Compound & Case & Theory & Remark & Result \\
\hline
bare (111)-oriented palladium surface & O atom (in ClMoO2; bonded to Mo, and to Pd of the surface) of the adsorbed product of the step MoO2Cl2 → MoO2Cl* + Cl*, adsorption density 0.95 nm⁻² & r²SCAN+rVV10 & the product may have lower forms & r(O-Mo) 1.73 Å; adsorbate–substrate bond distance d(O–Pd) 2.28 Å; height h above the top non-H atom of the adsorbate-free slab 2.3 Å \\
bare (110)-oriented tungsten surface & O atom (in ClMoO2; bonded to Mo, and to 2 W of the surface) of the adsorbed product of the step MoO2Cl2 → MoO2Cl* + Cl*, adsorption density 0.88 nm⁻² & r²SCAN+rVV10 & the product may have lower forms & r(O-Mo) 1.95 Å; shortest adsorbate–surface O–W distance 2.04 Å; length of the longest bond from oxygen to surface tungsten 2.19 Å; height h above the top non-H atom of the adsorbate-free slab 1.6 Å \\
InGaZnO4 (amorphous, bare surface) & O atom (bonded to Mo) of intact adsorbed MoO2Cl2, adsorption density 0.86 nm⁻² & r²SCAN+rVV10 & one small patch, and a learned potential made the glass; partly dissociated, with a bond stretched by over 18%; at best metastable, as a reacted form is lower & r(O-Mo) 1.67 Å; height h above the top non-H atom of the adsorbate-free slab 2.1 Å \\
α-cristobalite SiO2(101) with 4.9 single silanols per nm² & O atom (in Cl2MoO; bonded to Mo) of the adsorbed product of the step O-MoOCl3* + H → O-MoOCl2* + HCl (earlier: MoOCl4 binds at O-H and loses Cl as HCl), coverage 0.61 per nm² & r²SCAN+rVV10 & the product may have lower forms & r(O-Mo) 1.66 Å; height h above the top non-H atom of the adsorbate-free slab 2.2 Å \\
hydroxylated (001) surface of anatase TiO2 with 4.7 terminal OH groups per nm² & O atom (in ClMoO2; bonded to Mo; accepting an H bond from O) of the adsorbed product of the step O-H* + MoO2Cl2 → O-MoO2Cl* + HCl, adsorption density 0.78 nm⁻² & r²SCAN+rVV10 & the real surface's full reconstruction is left out; the product may have lower forms & r(O-Mo) 1.68 Å; H···acceptor distance of the hydrogen bond accepted from O 1.98 Å; height h above the top non-H atom of the adsorbate-free slab 1.4 Å \\
bare (111)-oriented aluminum surface & O atom (in Cl3MoO; bonded to Mo) of the adsorbed product of the step MoOCl4 → MoOCl3* + Cl*, adsorption density 0.91 nm⁻² & r²SCAN+rVV10 & the product may have lower forms & r(O-Mo) 1.67 Å; height h above the top non-H atom of the adsorbate-free slab 3.2 Å \\